[TM] Pd3CuGa2 (P4/mmm, no. 123), (110) slab, thickness t = 8.9 Å (remark: doubtful: it includes the strain energy of another functional's geometry): surface energy γ = 1.39 J m⁻²
[PBEsol+SOC] chalcopyrite zinc silicon arsenide, Nb substituting for Zn, dopant: Nb, 6.25%: total spin magnetic moment of the cell = 0.999 μ_B, largest on-site spin moment = 0.581 μ_B, largest magnitude of the atomic orbital moment μL = 0.033 μ_B
[PBEsol] AgVO3 (silver metavanadate) (P1, no. 1), Au substituting for Ag (site 2 of 4), 1 out of 8 (remark: doubtful: it relaxed to a cell whose proportions differ from the given one's by over 8%): energy of substitution = 0.87 eV
[HSE06] Mg2C3 (magnesium sesquicarbide) (C2/m, no. 12), Ge substituting for C (5-fold site), 1 out of 24: calculated largest Eg near the Fermi energy = 1.894 eV, calculated energy of the lowest unoccupied state relative to the highest occupied state = 1.894 eV
[LDA] Cu2CdGeS3Se (Cm, no. 8), (010) slab, thickness t = 7.8 Å: EA = 4.54 eV
[PBEsol] Ca2Pd2Ag (Immm, no. 71), (100) slab, thickness t = 4.5 Å: surface energy γ = 1.05 J m⁻²
[r²SCAN] Sc5Cu4Al, slab cut parallel to the (101) plane, roughly 13 Å in thickness, a {510} face of the cubic parent, outermost copper substituted with gold: DOS near EF (about ±0.2 eV) = 0.659 states/eV per atom, spin polarization near the Fermi level = 0.54 %, largest on-site spin moment = 0.344 μ_B
[PBEsol] AlB2PAs2 (Imm2), (100) surface, 3.5 Å film: ionization potential = 5.55 eV